| crystal | symmetry | system | functional | work function [eV] |
|---|---|---|---|---|
| Ag3SbTe4 | C2/m | (42-1) surface | r2SCAN+rVV10 | 4.9 |
| Mn5 Si3(10-12) surface | P6_3/mcm | - | DFT-r2SCAN | 4.4 |